DFT-r2SCAN gives the (0 0 1) surface plane of monoclinic Y6AuAg5 (P2/m) (22.8 Å thick) a surface energy per unit area of 1.1 J/m².

DFT (LDA) predicts that neutral antisite silver on the bismuth sublattice in rhombohedral Ag3Bi3ZrS8 (R-3m) (30-atom supercell, referenced to the pure elements) (remark: doubtful: it includes the strain energy of another functional's geometry) has a defect formation energy of 1.6 eV.

HSEsol gives the (0 0 1) surface plane of orthorhombic Nb3WMo8 (Immm) (14.2 Å thick) a calculated band-gap energy of 0.0 eV.

DFT-PBEsol predicts that Zr substituting for W in WMoGe2Si2 (Amm2) (1 in 6) has a substitution energy E_sub of -0.3 eV.